Simulation summary

Fe<sub>2</sub>NiZnC (P4/mmm) by PBEsol+SOC → total magnetic moment per atom 0.5 μB per atom
CeLi<sub>2</sub>In (Fm-3m) by AM05+SOC → total magnetic moment per atom 0.2 μB per atom
Pu<sub>2</sub>O<sub>2</sub>S (P-3m1), ε_[0001] = +0.8%, uniaxial by PBEsol+U+SOC → total magnetic moment per atom 1.8 μB per atom
CdMn3Se2Te2 (R3m), at 2 GPa by BEEF-vdW (remark: not the ground state) → total magnetic moment per atom 1.9 μB per atom
Bi<sub>2</sub>FeScO<sub>6</sub> (P4/mmm) by PBEsol+SOC → total magnetic moment per atom 0.2 μB per atom
CeCuIn2 (Cmcm), on the lattice of CePdIn2 by DFT (PBEsol) → total magnetic moment per atom 0.2 μB per atom
AgCrTeF<sub>2</sub> (P4/mmm), spin-parallel state by DFT (PBEsol) → total magnetic moment per atom 0.7 μB per atom
HgPbMn2Te4 (C2/m), on the lattice of HgPbZn2Te4 by DFT-LDA → total magnetic moment per atom 1.1 μB per atom
TiRhCoPb (R3m) by DFT (r2SCAN) → total magnetic moment per atom 0.0 μB per atom
NiAgB2Cl8 (P-3m1) by vdW-DF-C09 → total magnetic moment per atom 0.1 μB per atom
MnMoIr6 (P-6m2), spins 120° spiral by rev-vdW-DF2 → total magnetic moment per atom 0.0 μB per atom
FeCoAl (I4mm), using the FeCoGa cell parameters by WC → total magnetic moment per atom 1.1 μB per atom
VCu<sub>8</sub> (I4/mmm), using the VRh<sub>8</sub> cell parameters by r²SCAN+D3(BJ) → total magnetic moment per atom 0.3 μB per atom
MnI<sub>3</sub> (P6<sub>3</sub>/mcm), udud magnetic order by BEEF-vdW → total magnetic moment per atom 0.0 μB per atom
FeCo<sub>2</sub>Rh (I-4m2), using the FeIr<sub>2</sub>Rh cell parameters by HISS → total magnetic moment per atom 2.0 μB per atom
Mn<sub>2</sub>TaNbO<sub>8</sub> (P2) by hybrid DFT (HSE06) → total magnetic moment per atom 0.7 μB per atom
Ta2CrFe (P42/mmc) by revTPSS → total magnetic moment per atom 0.1 μB per atom
MnFe<sub>3</sub>PtNi (Pm) by DFT (PBEsol) → total magnetic moment per atom 1.5 μB per atom
C<sub>4</sub>H<sub>16</sub>Cl<sub>4</sub>FeN<sub>2</sub> (P2<sub>1</sub>/c), pressurized to 0.5 GPa by HSE06+D3(BJ) → total magnetic moment per atom 0.1 μB per atom
CoRu<sub>3</sub>Ni<sub>3</sub> (Imm2) by DFT (PBEsol) → total magnetic moment per atom 0.3 μB per atom
PdNi6Co3Sn2 (P-3m1) by rMS-RPBEl → total magnetic moment per atom 0.6 μB per atom
β-Co by AM05 → total magnetic moment per atom 1.6 μB per atom [experiment: saturation moment per atom = 1.7 μB (fcc, approximate value)]
MnFe (P-6m2), P-6m2 configuration, 64% heteroatomic pairs by hybrid DFT (HSE06) → total magnetic moment per atom 3.4 μB per atom
Mn<sub>3</sub>Se<sub>4</sub> (Fd-3m) by HSE12s → total magnetic moment per atom 0.4 μB per atom
NaTbSe2 (R-3m), -1.5% biaxial strain in the (11-20) plane by EV93 → total magnetic moment per atom 1.5 μB per atom
MgMnF<sub>6</sub> (Fm-3m), udud magnetic order by hybrid DFT (HSE06) → total magnetic moment per atom 0.0 μB per atom
Co<sub>4</sub>PtNi (P-6m2) by DFT-LDA → total magnetic moment per atom 1.3 μB per atom
LaCmBr<sub>3</sub>Cl<sub>3</sub> (P-6) by DFT (PBEsol) → total magnetic moment per atom 0.9 μB per atom
FeCoPt<sub>2</sub> (Pmmm) by DFT (r2SCAN) → total magnetic moment per atom 1.5 μB per atom
MnCu<sub>2</sub>Ga (P4/mmm) by rSCAN (remark: not the ground state) → total magnetic moment per atom 0.9 μB per atom
MoSnSe<sub>4</sub> (Imm2) by r²SCAN+rVV10 → total magnetic moment per atom 0.3 μB per atom
PuRu (Pm-3m), ε_[110] = +2.4%, uniaxial by DFT (r2SCAN) (remark: doubtful) → total magnetic moment per atom 2.1 μB per atom